{"compound": "Pb8Zn(BO3)6", "space_group": "R-3", "method": "r²SCAN shifted to the HSE06 gap", "refractive index in the long-wavelength limit": 2.03, "high-frequency relative permittivity": 4.12, "real part of the complex refractive index at 589 nm": 2.09, "optical birefringence (λ → ∞)": 0.076, "Δn(589 nm)": 0.088, "reciprocal dispersive power": 24}
{"compound": "K2NiTiS4", "space_group": "C2/c", "method": "r²SCAN+rVV10 shifted to the HSE06 gap", "refractive index in the long-wavelength limit": 2.14, "high-frequency relative permittivity": 4.58, "real part of the complex refractive index at 589 nm": 2.31, "optical birefringence (λ → ∞)": 0.296, "Δn(589 nm)": 0.388, "optical absorption edge at 1 μm⁻¹ (direct transitions only) [eV]": 2.48}
{"compound": "Cm2Se2S", "space_group": "Cmcm", "method": "r²SCAN+rVV10 shifted to the HSE06 gap", "refractive index in the long-wavelength limit": 2.80, "high-frequency relative permittivity": 7.84, "real part of the complex refractive index at 589 nm": 3.23, "optical birefringence (λ → ∞)": 0.114, "Δn(589 nm)": 0.368, "optical absorption edge at 1 μm⁻¹ (direct transitions only) [eV]": 2.08}
{"compound": "C2H8Cl5Hg2N", "space_group": "P2_1/c", "method": "r²SCAN+rVV10 shifted to the HSE06 gap", "refractive index in the long-wavelength limit": 1.81, "high-frequency relative permittivity": 3.26, "real part of the complex refractive index at 589 nm": 1.84, "optical birefringence (λ → ∞)": 0.116, "Δn(589 nm)": 0.122, "reciprocal dispersive power": 28}
{"compound": "C16H10FNOS", "space_group": "P-1", "method": "r²SCAN+rVV10 shifted to the HSE06 gap", "refractive index in the long-wavelength limit": 1.87, "high-frequency relative permittivity": 3.51, "real part of the complex refractive index at 589 nm": 1.97, "optical birefringence (λ → ∞)": 0.562, "Δn(589 nm)": 0.709, "reciprocal dispersive power": 10}
{"compound": "Hg3AsS4Br", "space_group": "P6_3mc", "method": "r²SCAN shifted to the HSE06 gap", "refractive index in the long-wavelength limit": 2.54, "high-frequency relative permittivity": 6.44, "real part of the complex refractive index at 589 nm": 2.77, "optical birefringence (λ → ∞)": 0.308, "Δn(589 nm)": 0.415, "optical absorption edge at 1 μm⁻¹ (direct transitions only) [eV]": 2.62}
{"compound": "Cs2KPd3F12", "space_group": "C2", "method": "r²SCAN shifted to the HSE06 gap", "refractive index in the long-wavelength limit": 1.85, "high-frequency relative permittivity": 3.42, "real part of the complex refractive index at 589 nm": 2.10, "optical birefringence (λ → ∞)": 0.236, "Δn(589 nm)": 0.578, "optical absorption edge at 1 μm⁻¹ (direct transitions only) [eV]": 2.39}
{"compound": "Pb2NpO5", "space_group": "Immm", "method": "r²SCAN shifted to the HSE06 gap", "refractive index in the long-wavelength limit": 2.33, "high-frequency relative permittivity": 5.42, "real part of the complex refractive index at 589 nm": 2.43, "optical birefringence (λ → ∞)": 0.130, "Δn(589 nm)": 0.141, "reciprocal dispersive power": 16}
{"compound": "CsTlCeF6", "space_group": "P312", "method": "r²SCAN shifted to the HSE06 gap", "refractive index in the long-wavelength limit": 1.53, "high-frequency relative permittivity": 2.35, "real part of the complex refractive index at 589 nm": 1.56, "optical birefringence (λ → ∞)": 0.044, "Δn(589 nm)": 0.051, "reciprocal dispersive power": 32}
{"compound": "Ba2Sb2Se5", "space_group": "P21", "method": "r²SCAN+rVV10 shifted to the HSE06 gap", "refractive index in the long-wavelength limit": 3.00, "high-frequency relative permittivity": 8.97, "real part of the complex refractive index at 589 nm": 3.39, "optical birefringence (λ → ∞)": 0.107, "Δn(589 nm)": 1.030, "optical absorption edge at 1 μm⁻¹ (direct transitions only) [eV]": 1.69}
{"compound": "C34H44", "space_group": "P-1", "method": "r²SCAN+rVV10 shifted to the HSE06 gap", "refractive index in the long-wavelength limit": 1.85, "high-frequency relative permittivity": 3.42, "real part of the complex refractive index at 589 nm": 2.30, "optical birefringence (λ → ∞)": 0.501, "Δn(589 nm)": 1.300, "optical absorption edge at 1 μm⁻¹ (direct transitions only) [eV]": 2.08}
{"compound": "Ba2BiAlS5", "space_group": "Cmc2_1", "method": "r²SCAN+rVV10 shifted to the HSE06 gap", "refractive index in the long-wavelength limit": 2.46, "high-frequency relative permittivity": 6.05, "real part of the complex refractive index at 589 nm": 2.63, "optical birefringence (λ → ∞)": 0.082, "Δn(589 nm)": 0.105, "reciprocal dispersive power": 11}
{"compound": "CuAuSe2S2", "space_group": "P21/m", "method": "r²SCAN shifted to the HSE06 gap", "refractive index in the long-wavelength limit": 3.67, "high-frequency relative permittivity": 13.4, "real part of the complex refractive index at 589 nm": 4.50, "optical birefringence (λ → ∞)": 0.851, "Δn(589 nm)": 2.207, "optical absorption edge at 1 μm⁻¹ (direct transitions only) [eV]": 1.23}
{"compound": "TlCuCdS2", "space_group": "P2/c", "method": "r²SCAN+rVV10 shifted to the HSE06 gap", "refractive index in the long-wavelength limit": 2.62, "high-frequency relative permittivity": 6.85, "real part of the complex refractive index at 589 nm": 2.89, "optical birefringence (λ → ∞)": 0.196, "Δn(589 nm)": 0.314, "optical absorption edge at 1 μm⁻¹ (direct transitions only) [eV]": 2.60}
{"compound": "K2MnI2Br2", "space_group": "C2/m", "method": "r²SCAN+U+rVV10 shifted to the HSE06 gap", "refractive index in the long-wavelength limit": 1.84, "high-frequency relative permittivity": 3.40, "real part of the complex refractive index at 589 nm": 1.89, "optical birefringence (λ → ∞)": 0.038, "Δn(589 nm)": 0.047, "reciprocal dispersive power": 25}
{"compound": "BiCdBr", "space_group": "Cm", "method": "r²SCAN+rVV10 shifted to the HSE06 gap", "refractive index in the long-wavelength limit": 3.00, "high-frequency relative permittivity": 9.02, "real part of the complex refractive index at 589 nm": 3.46, "optical birefringence (λ → ∞)": 0.304, "Δn(589 nm)": 0.701, "optical absorption edge at 1 μm⁻¹ (direct transitions only) [eV]": 1.33}
{"compound": "BaAg2SnTeS3", "space_group": "P1", "method": "r²SCAN+rVV10 shifted to the HSE06 gap", "refractive index in the long-wavelength limit": 2.60, "high-frequency relative permittivity": 6.78, "real part of the complex refractive index at 589 nm": 2.90, "optical birefringence (λ → ∞)": 0.209, "Δn(589 nm)": 0.368, "optical absorption edge at 1 μm⁻¹ (direct transitions only) [eV]": 2.17}
{"compound": "Tl2YInCl6", "space_group": "R3", "method": "r²SCAN+rVV10 shifted to the HSE06 gap", "refractive index in the long-wavelength limit": 1.98, "high-frequency relative permittivity": 3.91, "real part of the complex refractive index at 589 nm": 2.05, "optical birefringence (λ → ∞)": 0.002, "Δn(589 nm)": 0.017, "reciprocal dispersive power": 18}
{"compound": "Rb2HgSnTe4", "space_group": "I-42m", "method": "r²SCAN+rVV10 shifted to the HSE06 gap", "refractive index in the long-wavelength limit": 2.76, "high-frequency relative permittivity": 7.63, "real part of the complex refractive index at 589 nm": 3.55, "optical birefringence (λ → ∞)": 0.374, "Δn(589 nm)": 0.562, "optical absorption edge at 1 μm⁻¹ (direct transitions only) [eV]": 1.78}
{"compound": "Lu5As2O10Cl", "space_group": "C2/m", "method": "r²SCAN shifted to the HSE06 gap", "refractive index in the long-wavelength limit": 2.04, "high-frequency relative permittivity": 4.17, "real part of the complex refractive index at 589 nm": 2.09, "optical birefringence (λ → ∞)": 0.081, "Δn(589 nm)": 0.088, "reciprocal dispersive power": 32}
{"compound": "Gd2CI2", "space_group": "P-3m1", "method": "r²SCAN+rVV10 shifted to the HSE06 gap", "refractive index in the long-wavelength limit": 2.87, "high-frequency relative permittivity": 8.22, "real part of the complex refractive index at 589 nm": 2.72, "optical birefringence (λ → ∞)": 0.319, "Δn(589 nm)": 0.439, "optical absorption edge at 1 μm⁻¹ (direct transitions only) [eV]": 1.31}
{"compound": "Co2Ti3P6TeO24", "space_group": "R3", "method": "r²SCAN+U shifted to the HSE06 gap", "refractive index in the long-wavelength limit": 1.93, "high-frequency relative permittivity": 3.72, "optical birefringence (λ → ∞)": 0.257, "Δn(589 nm)": 1.394, "optical absorption edge at 1 μm⁻¹ (direct transitions only) [eV]": 1.72, "theoretical onset energy in excess of the band gap E_g [eV]": 0.00}
{"compound": "Na2CdTeS", "space_group": "P3m1", "method": "r²SCAN+rVV10 shifted to the HSE06 gap", "refractive index in the long-wavelength limit": 2.34, "high-frequency relative permittivity": 5.45, "real part of the complex refractive index at 589 nm": 2.57, "optical birefringence (λ → ∞)": 0.047, "Δn(589 nm)": 0.119, "optical absorption edge at 1 μm⁻¹ (direct transitions only) [eV]": 2.30}
{"compound": "LiBaTmCl6", "space_group": "P-31c", "method": "r²SCAN+rVV10 shifted to the HSE06 gap", "refractive index in the long-wavelength limit": 1.69, "high-frequency relative permittivity": 2.87, "real part of the complex refractive index at 589 nm": 1.72, "optical birefringence (λ → ∞)": 0.000, "Δn(589 nm)": 0.000, "reciprocal dispersive power": 45}
{"compound": "KLaS4", "space_group": "P4/nbm", "method": "r²SCAN+rVV10 shifted to the HSE06 gap", "refractive index in the long-wavelength limit": 2.29, "high-frequency relative permittivity": 5.26, "real part of the complex refractive index at 589 nm": 2.42, "optical birefringence (λ → ∞)": 0.306, "Δn(589 nm)": 0.360, "optical absorption edge at 1 μm⁻¹ (direct transitions only) [eV]": 3.16}
{"compound": "CuCl2·2H2O", "space_group": "Pmna", "lab value": "refractive index 1.644 (eriochalcite, at 589 nm)", "method": "r²SCAN+rVV10 shifted to the HSE06 gap", "refractive index in the long-wavelength limit": 1.70, "high-frequency relative permittivity": 2.91, "real part of the complex refractive index at 589 nm": 1.74, "optical birefringence (λ → ∞)": 0.090, "Δn(589 nm)": 0.103, "reciprocal dispersive power": 28}
{"compound": "CaUBr6", "space_group": "C2/c", "method": "r²SCAN+rVV10 shifted to the HSE06 gap", "refractive index in the long-wavelength limit": 1.79, "high-frequency relative permittivity": 3.22, "real part of the complex refractive index at 589 nm": 1.83, "optical birefringence (λ → ∞)": 0.025, "Δn(589 nm)": 0.028, "reciprocal dispersive power": 29}
{"compound": "CsAg3ZrSe4", "space_group": "P-43m", "method": "r²SCAN+rVV10 shifted to the HSE06 gap", "refractive index in the long-wavelength limit": 2.25, "high-frequency relative permittivity": 5.07, "real part of the complex refractive index at 589 nm": 2.40, "optical absorption edge at 1 μm⁻¹ (direct transitions only) [eV]": 2.90, "theoretical onset energy in excess of the band gap E_g [eV]": 0.81, "optical absorption edge at 10 μm⁻¹ (direct transitions only) [eV]": 3.75}
{"compound": "YInSnCl6", "space_group": "P312", "method": "r²SCAN+rVV10 shifted to the HSE06 gap", "refractive index in the long-wavelength limit": 1.95, "high-frequency relative permittivity": 3.78, "real part of the complex refractive index at 589 nm": 2.02, "optical birefringence (λ → ∞)": 0.052, "Δn(589 nm)": 0.057, "reciprocal dispersive power": 17}
{"compound": "half-Heusler YPdBi", "method": "r²SCAN shifted to the HSE06 gap", "refractive index in the long-wavelength limit": 4.57, "high-frequency relative permittivity": 20.9, "real part of the complex refractive index at 589 nm": 4.44, "optical absorption edge at 1 μm⁻¹ (direct transitions only) [eV]": 0.40, "theoretical onset energy in excess of the band gap E_g [eV]": 0.10, "optical absorption edge at 10 μm⁻¹ (direct transitions only) [eV]": 1.19}
{"compound": "Co3Si2O5(OH)4", "space_group": "P31m", "method": "r²SCAN+U+rVV10 shifted to the HSE06 gap", "refractive index in the long-wavelength limit": 1.68, "high-frequency relative permittivity": 2.82, "real part of the complex refractive index at 589 nm": 1.70, "optical birefringence (λ → ∞)": 0.010, "Δn(589 nm)": 0.006, "reciprocal dispersive power": 49}
{"compound": "C11H10Br2O3", "space_group": "P2_1", "method": "r²SCAN+rVV10 shifted to the HSE06 gap", "refractive index in the long-wavelength limit": 1.79, "high-frequency relative permittivity": 3.21, "real part of the complex refractive index at 589 nm": 1.84, "optical birefringence (λ → ∞)": 0.295, "Δn(589 nm)": 0.353, "reciprocal dispersive power": 21}